Simulation summary

Formula & Space group & System & Functional & Remark & Result \\
\hline
VGeSb & P4/nmm & (100) surface, 5.4 Å film & DFT (PBEsol) & - & electronic DOS in a window of about ±0.2 eV centered on the Fermi energy 0.827 states/eV per atom; spin polarisation in the vicinity of the Fermi level -0.67 %; largest atomic spin magnetic moment 1.333 μB \\
TiW2NbO8 & Cmm2 & (010) surface, 6.9 Å film & DFT (PBEsol) & - & electronic DOS in a window of about ±0.2 eV centered on the Fermi energy 0.536 states/eV per atom \\
hexagonal GdCd$_2$ & P6/mmm, #191 & - & DFT (PBEsol) & - & electronic DOS in a window of about ±0.2 eV centered on the Fermi energy 0.806 states/eV per atom; average band velocity magnitude at E$_F$ 4.007 10⁵ m/s; spin polarisation in the vicinity of the Fermi level 0.91 %; largest atomic spin magnetic moment 7.231 μB \\
L21 TiFe$_2$Ga (110) surface & - & 6.1 Å film & DFT (PBEsol) & doubtful & electronic DOS in a window of about ±0.2 eV centered on the Fermi energy 1.139 states/eV per atom; spin polarisation in the vicinity of the Fermi level -37.57 %; largest atomic spin magnetic moment 1.519 μB \\